With PBEsol ΔSCF on r²SCAN+rVV10 geometries, we obtain for a C atom (in C8H26HfN4; bonded to 3 H and N; C-N 1.46 Å) of reacted Hf(NMe2)4 (turned into C8H26HfN4 (with H2 from the slab, on O)) on amorphous Ta2O5 with 4.7 OH per nm² (coverage 0.79 per nm²) (remark: its lab check passed, but had no case like this; one small patch, and a learned potential made the glass; the surface is metastable, as it has a lower form; other products may be lower) a C 1s BE (vs. E_vac of the adsorbate-free surface, one-point calibration to experiment) of 289.73 eV.
With hybrid DFT (HSE06), we obtain for Ni substituting for Ga (Ni_Ga) in luzonite-type Ga0.75Al0.25As (an ordered alloy) (remark: a charge may not be stable; this method missed its lab check) a minimum stable charge state of -2 e.
With harmonic transition-state theory on RPBE//rev-vdW-DF2, we obtain for the reaction NiCp(NO)* → Ni(NO)* + (Cp)* on Ni/Si-terminated NiSi(111) precovered with 5.2 CH3 per nm² (1.16 nm² cell) (remark: the layer rearranges into a higher form than its reference, and a lower one may exist; a lower path may have been missed; may be too fast, as any rise to the separated fragments isn't counted) a log₁₀ of the reaction probability per gas-surface collision at 300 °C, without blocking by the layer of -30.4.
With PBEsol on HSE06 geometries, we obtain for Ni substituting for Si (Ni_Si) in Si2N2O (Cmc2_1, no. 36) (charge 0, spin 2, about C1 symmetry, nucleus: Si with 1 O at 1.61 Å and 3 N at 1.71 to 1.75 Å, 3.09 Å from the atom with the most spin) (remark: the isotropic part lacks core polarization) a ²⁹Si Fermi contact term of 2.63 MHz and a ²⁹Si anisotropic HFCC A_aniso (A∥ = A_iso + 2A_aniso) of -0.40 MHz.
Calculations on O-site C with added H close to the a-HfO2/a-InGaZnO4 interface (1.0 Å into the amorphous InGaZnO4 from interface 2) with hybrid DFT (HSE06) (remark: one site in one model; the passivant doesn't stay bonded at the defect; this method missed its lab check) yield a Fermi contact term of the C-13 hyperfine interaction on the highest-spin-density atom, charge state +4 of 33.0 MHz.
With HISS, we obtain for N-on-O substitutional defect near the amorphous Al2O3/amorphous InGaZn4O7 heterointerface (2.3 Å into the amorphous Al2O3 from interface 1, at a site bonded to 4 Al) (remark: one site in one model; a metastable level in HSE06; includes a wider rearrangement of the stack; not converged with the cell's size; the same calculation in HSE06 missed its lab check) a (+4/+3) charge transition level above the VBM of amorphous InGaZn4O7 of 2.43 eV.
With DFT (r2SCAN), we obtain for an O atom (bonded to 2 In and 2 Ga; 3.66 Å from the defect) at an O vacancy (charge +2; the missing O was bonded to 1 In, 1 Ga and 1 Zn; nearest metals In at 2.1 Å, Ga at 2.4 Å, Zn at 2.7 Å, Ga at 3.6 Å and Ga at 3.7 Å) in amorphous InGaZnO4 generated with a cooling rate of 3 K/ps (remark: not checked against measurements; a learned potential made the glass; includes a lasting rearrangement of the glass; without the cell's charged background, about 0.2 eV higher per unit of positive charge; with the core hole its sign may differ) an O 1s XPS binding energy shift (initial-state approximation) referenced to the mean of all O sites in the defect-free film of 0.37 eV and an O 1s binding energy shift in the initial-state approximation, relative to the same atom without the defect of -0.35 eV.
With hybrid DFT (HSE06), we obtain for amorphous indium gallium zinc oxide (In:Ga:Zn = 1:1:2 in atomic ratio) with interstitial hydrogen (mean over 6 sites with 2 Zn around the site) (remark: a learned potential made the glass; probably too shallow; leaves out levels buried in the valence band) an occupied Kohn–Sham level of H with respect to the conduction-band bottom at charge -1 of -1.94 eV.
With HSE06 ΔSCF on r²SCAN geometries, we obtain for a Ga atom (neighbours O at 1.83, 1.89, 1.95 and 2.08 Å; H at 1.79 Å; nearest metal In at 3.06 Å; 1.79 Å from the defect) at an O vacancy holding one H (charge +1; as H on metal; the missing O was bonded to 1 In, 1 Ga and 1 Zn; nearest metals Ga at 1.8 Å, In at 2.1 Å, Zn at 2.3 Å, Ga at 3.1 Å and In at 3.7 Å) in amorphous In-Ga-Zn-O (In:Ga:Zn = 3:2:1) (remark: not checked against measurements; a learned potential made the glass; without the cell's charged background, about 0.2 eV higher per unit of positive charge) a gallium 2p core-level binding energy minus its mean value in the film without defects of 0.45 eV.
With r²SCAN+rVV10, we obtain for Sb substituting for Si at the coincidence interface of Si-terminated CoSi2(111) with two sheets of graphene (substituting on the most open Si site, one solute atom per 1.10 nm², matched at 3:7 surface cells, rotated by 10.9°, graphene strained by 0.1% and 0.1%) (remark: not checked against measurements; an idealized interface, with no sites tried inside the graphene) a ΔE_seg from a substitutional site in bulk CoSi2 (negative = attractive) of -2.12 eV.
With r²SCAN with half a core hole, we obtain for an O atom (neighbours Ga at 1.86 Å (which has 4 O), Ga at 1.87 Å (5 O), Ga at 1.87 Å (5 O)) in amorphous ternary oxide containing gallium and zinc in a mole ratio of 5 to 1 (defect-free, quenched sample 1, 1 eV broadening, energy scale calibrated to ZnO's measured peak) (remark: such values missed their lab check; a learned potential made the glass) an O K-edge XANES onset energy at σ = 0.25 Mb of 533.52 eV, a centroid energy of the O K-edge absorption spectrum between 528 and 548 eV of 539.41 eV, an energy position of peak 1 of 2 in the O K-edge X-ray absorption near-edge structure of 538.3 eV and an O K-edge photoabsorption peak location (no. 2 of 2) of 544.7 eV.
With hybrid DFT (HSE06), we obtain for the Hf-H pair (Hf_Al–H_i) in θ-Al2O3 (C2/m, no. 12) (charge -1, spin 1/2, on the Al site with 6 O at a mean 1.93 Å, about Cs symmetry, nucleus: O with 3 Al at 1.77 to 1.82 Å, 3.48 Å from the atom with the most spin) an isotropic ¹⁷O hyperfine constant A_iso of -68.6 MHz, an anisotropic ¹⁷O hyperfine coupling constant b (A∥ = a + 2b) of -7.98 MHz, an e²qQ/h for ¹⁷O of 3.60 MHz, a ηQ of 0.09, a net spin within the atom's Voronoi cell of 0.054 electrons and a Ns↑ − Ns↓ in the atom's PAW sphere of 0.008 electrons.
Calculations on an H atom (neighbours Ga at 1.61 Å (which has 3 O), In at 2.08 Å (5 O); nearest O at 2.65 and 2.67 Å) at an O vacancy with one H 3.3 Å away (charge 0; as H on metal; the missing O was bonded to 2 In, 1 Ga and 1 Zn; the metals nearest to the vacant site are In at 1.9 Å, In at 2.0 Å, In at 2.6 Å, In at 2.8 Å and Ga at 3.4 Å) in amorphous In-Ga-Zn-O (In:Ga:Zn = 2:3:1) with HSE06 on r²SCAN geometries (remark: a learned potential made the glass; this form is never the stable one in HSE06) yield a Ns↑ − Ns↓ in the atom's PAW sphere of 0.002 electrons.
Calculations on the association complex formed by TiH2F2 and BH3 in the gas phase before they exchange ligands to yield TiH3F and BH2F (singlet) with ωB97X-D3(BJ) yield a Ti-F bond length (bond that breaks during the reaction) of 1.75 Å, a bond order (Mayer) of the Ti–F bond broken on going from reactants to products of 0.99, a B-H bond length (bond that breaks during the reaction) of 1.25 Å, a bond order (Mayer) of the B–H bond broken on going from reactants to products of 0.73, a separation of the titanium and hydrogen atoms between which the reaction forms a bond of 1.99 Å and a Ti-H Mayer bond order (bond formed by the reaction) of 0.24.
Calculations on substitutional Hf on a top-layer Ti site of the Si/Ti-terminated C54 TiSi2(131) surface (axes a < b < c) with RPBE on rescaled rev-vdW-DF2 geometries (remark: the same calculation in rev-vdW-DF2 missed its lab check on pure metals) yield a ΔE_sub (Hf from Hf(s), Ti to Ti(s)) of 0.15 eV and a segregation energy relative to the equivalent site 4.6 Å below the surface (negative if this site is favored) of -0.19 eV.
With r²SCAN+rVV10, we obtain for the reaction S-H* + ZnEt2 → S-ZnEt* + C2H6 (first ligand exchange) on zinc-blende ZnS(110), with one H2S for each top Zn, a third of them split into SH and H (1.22 nm² cell) (remark: the reference surface relaxed to a lower form) a zero-point vibrational contribution to the activation energy out of the adsorbed precursor state of -0.07 eV, a ZPE(TS) − ZPE(separated reactants) of -0.05 eV, a ZPE(adsorbed state before reaction) − ZPE(separated reactants) of 0.02 eV and a ZPE(separated products) − ZPE(separated reactants) of 0.07 eV.